According to r2SCAN+rVV10, nickel (#225) has a mass per unit volume of 9.36 g/cm3, a decomposition energy (negative if stable) of 0 meV/atom, an energy of cohesion of 4.91 eV/atom and a N(E$_F$) of 1.16 per eV per atom. In the lab, it shows a density of 8.85 g/cm³ (fcc) and a cohesive energy of 101 kcal/mol (fcc).
At the r²SCAN level, the (110) surface of YMg2Ga2 (P4/mmm) shows a work function of 4.06 eV.
According to r2SCAN+rVV10, YGaI (#164) has a mass per unit volume of 5.53 g/cm3, a decomposition energy (negative if stable) of -72 meV/atom, an energy of cohesion of 4.17 eV/atom and a N(E$_F$) of 0.21 per eV per atom.
According to r²SCAN, GeSi$_{31}$ (#217) has a ΔH$_f$ of 0.00 eV/atom.
At the r2SCAN+rVV10 level, the (10$\bar{1}$1) face of Ba$_2$CuO$_2$Br (#166) shows a surface energy of 0.66 J/m^2.
According to r2SCAN+rVV10, the (101) face of LaOs$_2$B$_2$ (#70) has a work function of 3.88 eV.
According to r2SCAN+rVV10, the (110) face of W$_2$OsB$_2$ (#58) has a surface energy of 3.38 J/m^2.
At the r2SCAN+rVV10 level, the (114) surface of D022-ScAl3 (I4/mmm) shows a work function of 3.74 eV.
According to r²SCAN, Co substituting for Al (Co$_\text{Al}$) in wurtzite aluminium nitride (#186) has a FWHM of the defect emission band at 300 K of 0.56 eV and a defect electron-phonon coupling strength (Huang-Rhys S) of 6.7.
According to HSE, Na$_7$Lu$_8$MgS$_{16}$ (#166) has a cell volume per atom of 21.2 Å³/atom.
According to DFT-LDA, Sc2Au (Pnma) has a cell volume per atom of 20.0 Å³/atom.
According to HSE, Na7Lu8PtS16 (P1) has a magnetic moment of 0.00 μB/atom.
According to r2SCAN+rVV10, LaGeBr (#164) has a sliding energy barrier of 1.53 meV Å⁻² and a sliding energy barrier (higher value if there are two interlayer gaps) of 1.53 meV Å⁻².
At the r²SCAN level, L21 ScAu$_2$In shows a mass per unit volume of 12.02 g/cm3, a decomposition energy (negative if stable) of 17 meV/atom, an energy of cohesion of 4.00 eV/atom and a N(E$_F$) of 0.43 per eV per atom.
According to r²SCAN, the (10$\bar{1}$3) face of ScAuGe (#186) has a surface energy of 1.30 J/m^2.
According to r2SCAN+rVV10, YGaBr (#164) has a mass per unit volume of 5.14 g/cm3, a decomposition energy (negative if stable) of -45 meV/atom, an energy of cohesion of 4.38 eV/atom and a N(E$_F$) of 0.18 per eV per atom.